Calculated properties

* MgCoO3 (R-3): DFT-r2SCAN formation energy from the elements -1.84 eV/atom
* Ga2PSb (Pmn21): DFT-PBEsol formation energy from the elements -0.19 eV/atom
* Sn6S2SeTe3 (C2/m): SevenNet-0 (machine-learned potential) formation energy from the elements -0.36 eV/atom
* Zr-Pt-Cu compound Zr4PtCu (P4/mmm): MS-B86bl (remark: doubtful: it includes the strain energy of another functional's geometry) formation energy from the elements -0.45 eV/atom
* SrAg2In5 (Immm): DFT-PBEsol formation energy from the elements -0.23 eV/atom
* SnPb2TeO4Br2 (Amm2): MS0 (remark: doubtful: it includes the strain energy of another functional's geometry) formation energy from the elements -1.19 eV/atom
* zirconium palladium hydride Zr2PdH2 (I4/mmm): r2SCAN+D3(BJ)-ATM formation energy from the elements -0.61 eV/atom
* cesium rubidium niobium nitride CsRbNb2N4 (F-43m): rSCAN (remark: doubtful: it includes the strain energy of another functional's geometry) formation energy from the elements -0.99 eV/atom